As measured, ZrB2 (P6/mmm) has a work function of 3.69 eV (extrapolated to 0 K from linear high-temperature dependence).
Task: estimate the r2SCAN result for the (11-20) surface of ZrB2 in P6/mmm (AlB2-type structure, 15.8 Å slab, relaxed in the 1×1 cell, cut between atomic planes 1.58 Å apart, with Zr and B outermost on both sides).
Answer: vacuum work function 4.0 eV

Task: estimate the r2SCAN result for cleavage fracture on a (10-10) plane decorated with C_N substitutional defects in TaN in P-6m2 (WC-type structure, 2.95 C per nm² or 1 per 4 primitive cells of the plane, neutral cell, cut between atomic planes 1.70 Å apart, with N outermost on one side and Ta on the other, with C on the relaxed surface after cleaving) (remark: r2SCAN probably overstates the clean faces' magnetism; the clean faces are a reconstruction, which may need heat to form).
Answer: vacuum work function (of the face with C, on the side cut with Ta outermost) 4.1 eV

Task: estimate the RPBE result for Pb-doped Al(111) with 0.25 ML Pb substituted in the surface layer (remark: the added element's arrangement is assumed).
Answer: vacuum work function 3.5 eV

Q: What does RPBE on rescaled PBEsol geometries give for the NiSi<sub>2</sub>(375) surface (fluorite-type, no reconstruction, stepped surface with (111) terraces ending in a full Si-Ni-Si layer, edge termination ranked third in stability by PBEsol at the midpoint of the chemical potential range, minimum coordination number 4 (on Ni), Si-deficient by 1 atom per period with respect to the crystal and its terraces) (remark: not checked against measurements)?
A: The vacuum work function is 4.5 eV.

Task: estimate the r2SCAN result for cleavage fracture on a (111) plane decorated with Al_Ir substitutional defects in Ir in Fm-3m (aluminum sheet concentration 3.91/nm², equivalent to 1 in every 4 primitive planar cells, neutral supercell, split at an interlayer distance of 2.22 Å and then relaxed, Al on the exposed face).
Answer: vacuum work function (of the face with Al) 5.3 eV

Experimentally, Sc (phase not stated) has a work function of 3.5 eV (polycrystal, preferred literature value).
Task: estimate the r2SCAN result for the (11-20) surface of Sc in P63/mmc (16.7 Å slab, relaxed in the 1×1 cell, cut between atomic planes 1.67 Å apart) (remark: a lower, probably false magnetic state was set aside).
Answer: vacuum work function 3.2 eV

In experiments on Co (phase not stated), the work function is 5 eV (typical literature value).
Task: estimate the LDA on rescaled PBEsol geometries result for the Co(40-41) surface in P6<sub>3</sub>/mmc (vicinal, unreconstructed, terrace plane: (10-10), terrace termination: short d<sub>12</sub>, edge termination: 2nd lowest PBEsol energy, min. CN: 6 (Co)) (remark: not checked against measurements).
Answer: vacuum work function 4.9 eV

Q: What does RPBE on rescaled PBEsol geometries give for the (7 11 9) face of TiN in Fm-3m (unreconstructed, vicinal to Ti-terminated (111), lowest-energy step-edge termination (PBEsol, midway chemical potentials), least-coordinated atom Ti with 3 neighbours, 1 excess N atom per period relative to bulk and terraces) (remark: not checked against measurements)?
A: The vacuum work function is 4.0 eV.

Q: What does r2SCAN give for the TiSi(110) surface in Pnma (FeB-type structure, axes b < c < a, 15.9 Å slab, relaxed in the 1×1 cell, cut between atomic planes 0.47 Å apart, with Ti outermost on both sides)?
A: The vacuum work function is 4.0 eV.